DFT results

[r2SCAN] CuAu-I ordered InGaAs2 (P-4m2), Sb migration by the vacancy mechanism, an ordered alloy, path: the lowest for long-range travel, on As's site, paired with a vacancy of As, charge +1 (remark: a rival form or path lies close; not checked against measurements): ΔVm (> 0 if the migration barrier rises under compression) = 0.3 Å^3, strain derivative of the migration barrier for biaxial strain in the (001) plane (tensile positive) = 73 meV/%, min. dE_m/dε over orientations (uniaxial stress ∥ [100], tetragonal cell, tensile ε > 0) = -8 meV/%, maximum strain derivative of the migration barrier over orientations, for tensile strain under uniaxial stress along [100] of the tetragonal cell = 79 meV/%
[PBEsol] zinc-blende ZnS (F-43m, no. 216), migration of the O_{S}–V_{S} pair, path: the lowest for long-range travel, charge 0 (remark: a rival form or path lies close; not checked against measurements): ΔVm (> 0 if the migration barrier rises under compression) = 39.5 Å^3, dE_m/dε for in-plane biaxial strain, (001) plane (ε > 0 in tension, min. over orientations) = -212 meV/%, rate of change of the diffusion barrier with equibiaxial tensile strain in the (001) plane, highest value over orientations = -100 meV/%, lowest (signed) strain coefficient of the migration energy among orientations, under uniaxial tension along [110] = -145 meV/%, maximum strain derivative of the migration barrier over orientations, uniaxial stress along [110] (tensile strain positive) = -39 meV/%
[PBEsol] Au, diffusion of interstitial O, path: the lowest for long-range travel (remark: this method missed its lab check): ΔVm (> 0 if the migration barrier rises under compression) = 0.0 Å^3, dE_m/dε for in-plane biaxial strain, (111) plane (ε > 0 in tension, min. over orientations) = -37 meV/%, rate of change of the diffusion barrier with equibiaxial tensile strain in the (111) plane, highest value over orientations = 13 meV/%, strain derivative of the migration barrier for uniaxial stress along [100] (tensile strain positive) = 0 meV/%
[RPBE] alpha-Ti (P6₃/mmc, no. 194), migration of the Si_{Ti}–V_{Ti} pair, path: the lowest for long-range travel within one plane (remark: a rival form or path lies close; the same calculation in PBEsol missed its lab check): ΔVm (> 0 if the migration barrier rises under compression) = 3.7 Å^3, strain derivative of the migration barrier for biaxial strain in the (001) plane (tensile positive) = -79 meV/%, lowest (signed) strain coefficient of the migration energy among orientations, under uniaxial tension along [100] = -55 meV/%, maximum strain derivative of the migration barrier over orientations, uniaxial stress along [100] (tensile strain positive) = 38 meV/%
[RPBE] Rh, migration of the Zn_{Rh}–V_{Rh} pair, path: the lowest for long-range travel (remark: a rival form or path lies close; the same calculation in PBEsol missed its lab check): ΔVm (> 0 if the migration barrier rises under compression) = 2.2 Å^3, dE_m/dε for in-plane biaxial strain, (111) plane (ε > 0 in tension, min. over orientations) = -63 meV/%, rate of change of the diffusion barrier with equibiaxial tensile strain in the (111) plane, highest value over orientations = -43 meV/%, lowest (signed) strain coefficient of the migration energy among orientations, under uniaxial tension along [100] = -100 meV/%, maximum strain derivative of the migration barrier over orientations, uniaxial stress along [100] (tensile strain positive) = 30 meV/%
[PBEsol] bixbyite In₂O₃ (Ia-3, no. 206), migration of the Si_{In}–V_{In} pair, path: the lowest for long-range travel, charge -2 (remark: a rival form or path lies close; not checked against measurements): ΔVm (> 0 if the migration barrier rises under compression) = -10.7 Å^3, dE_m/dε for in-plane biaxial strain, (001) plane (ε > 0 in tension, min. over orientations) = -10 meV/%, rate of change of the diffusion barrier with equibiaxial tensile strain in the (001) plane, highest value over orientations = 228 meV/%, lowest (signed) strain coefficient of the migration energy among orientations, under uniaxial tension along [110] = -10 meV/%, maximum strain derivative of the migration barrier over orientations, uniaxial stress along [110] (tensile strain positive) = 92 meV/%
[r2SCAN] fluorite-type CoSi₂, migration of the Nb_{Co}–V_{Co} pair, path: the lowest for long-range travel (remark: a rival form or path lies close; not checked against measurements): ΔVm (> 0 if the migration barrier rises under compression) = 6.4 Å^3, dE_m/dε for in-plane biaxial strain, (001) plane (ε > 0 in tension, min. over orientations) = -239 meV/%, rate of change of the diffusion barrier with equibiaxial tensile strain in the (001) plane, highest value over orientations = 137 meV/%, lowest (signed) strain coefficient of the migration energy among orientations, under uniaxial tension along [100] = -144 meV/%, maximum strain derivative of the migration barrier over orientations, uniaxial stress along [100] (tensile strain positive) = 91 meV/%
[r2SCAN] C (Fd-3m), O migration by the interstitial mechanism, path: the lowest for long-range travel, charge 0 (remark: this method missed its lab check): ΔVm (> 0 if the migration barrier rises under compression) = 0.0 Å^3, dE_m/dε for in-plane biaxial strain, (001) plane (ε > 0 in tension, min. over orientations) = -196 meV/%, rate of change of the diffusion barrier with equibiaxial tensile strain in the (001) plane, highest value over orientations = 393 meV/%, lowest (signed) strain coefficient of the migration energy among orientations, under uniaxial tension along [110] = -97 meV/%, maximum strain derivative of the migration barrier over orientations, uniaxial stress along [110] (tensile strain positive) = 214 meV/%
[HSE06] α-quartz SiO₂, diffusion of interstitial Pd, path: the lowest for long-range travel along one line, charge 0 (remark: a rival form or path lies close; not checked against measurements): ΔVm (> 0 if the migration barrier rises under compression) = 4.7 Å^3, strain derivative of the migration barrier for biaxial strain in the (001) plane (tensile positive) = -9 meV/%, lowest (signed) strain coefficient of the migration energy among orientations, under uniaxial tension along [100] = -13 meV/%, maximum strain derivative of the migration barrier over orientations, uniaxial stress along [100] (tensile strain positive) = 0 meV/%
[r2SCAN] diamond cubic Si (Fd-3m), S migration by the interstitial mechanism, path: the lowest for long-range travel, charge 0 (remark: this method missed its lab check): ΔVm (> 0 if the migration barrier rises under compression) = -0.7 Å^3, dE_m/dε for in-plane biaxial strain, (001) plane (ε > 0 in tension, min. over orientations) = -99 meV/%, rate of change of the diffusion barrier with equibiaxial tensile strain in the (001) plane, highest value over orientations = 213 meV/%, lowest (signed) strain coefficient of the migration energy among orientations, under uniaxial tension along [110] = -50 meV/%, maximum strain derivative of the migration barrier over orientations, uniaxial stress along [110] (tensile strain positive) = 131 meV/%
[PBEsol] GaN, diffusion of interstitial Ge, path: the lowest for long-range travel within one plane, charge +2 (remark: a rival form or path lies close; not checked against measurements): ΔVm (> 0 if the migration barrier rises under compression) = 0.5 Å^3, strain derivative of the migration barrier for biaxial strain in the (001) plane (tensile positive) = -184 meV/%, lowest (signed) strain coefficient of the migration energy among orientations, under uniaxial tension along [100] = -130 meV/%, maximum strain derivative of the migration barrier over orientations, uniaxial stress along [100] (tensile strain positive) = -13 meV/%
[PBEsol] hexagonal La₂O₃ (P-3m1, no. 164), migration of the C_{O}–V_{O} pair, path: the lowest for long-range travel within one plane, charge 0 (remark: a rival form or path lies close; not checked against measurements): ΔVm (> 0 if the migration barrier rises under compression) = -3.8 Å^3, strain derivative of the migration barrier for biaxial strain in the (001) plane (tensile positive) = 23 meV/%, lowest (signed) strain coefficient of the migration energy among orientations, under uniaxial tension along [100] = -4 meV/%, maximum strain derivative of the migration barrier over orientations, uniaxial stress along [100] (tensile strain positive) = 21 meV/%
[r2SCAN] beta-Ga₂O₃ (C2/m, no. 12), migration of the N_{O}–V_{O} pair, path: the lowest for long-range travel along one line, charge -1 (remark: a rival form or path lies close; not checked against measurements): ΔVm (> 0 if the migration barrier rises under compression) = 3.8 Å^3, strain derivative of the migration barrier for biaxial strain in the (001) plane (tensile positive) = -75 meV/%, strain derivative of the migration barrier for uniaxial stress along [100] (tensile strain positive) = 61 meV/%
[r2SCAN] Ge, diffusion of interstitial H, path: the lowest for long-range travel, charge +1 (remark: this method missed its lab check): ΔVm (> 0 if the migration barrier rises under compression) = -5.1 Å^3, dE_m/dε for in-plane biaxial strain, (001) plane (ε > 0 in tension, min. over orientations) = 18 meV/%, rate of change of the diffusion barrier with equibiaxial tensile strain in the (001) plane, highest value over orientations = 36 meV/%, lowest (signed) strain coefficient of the migration energy among orientations, under uniaxial tension along [110] = 2 meV/%, maximum strain derivative of the migration barrier over orientations, uniaxial stress along [110] (tensile strain positive) = 18 meV/%
[PBEsol] baddeleyite (ZrO₂), migration of the F_{O}–V_{O} pair, path: the lowest for long-range travel within one plane, charge +3 (remark: the pair may not be bound; a rival form or path lies close; not checked against measurements): ΔVm (> 0 if the migration barrier rises under compression) = -3.2 Å^3, strain derivative of the migration barrier for biaxial strain in the (001) plane (tensile positive) = 15 meV/%, strain derivative of the migration barrier for uniaxial stress along [100] (tensile strain positive) = 10 meV/%
[PBEsol] AlN, diffusion of interstitial H, path: the lowest for long-range travel within one plane, charge +1 (remark: a rival form or path lies close; not checked against measurements): ΔVm (> 0 if the migration barrier rises under compression) = -3.8 Å^3, strain derivative of the migration barrier for biaxial strain in the (001) plane (tensile positive) = 112 meV/%, lowest (signed) strain coefficient of the migration energy among orientations, under uniaxial tension along [100] = 8 meV/%, maximum strain derivative of the migration barrier over orientations, uniaxial stress along [100] (tensile strain positive) = 101 meV/%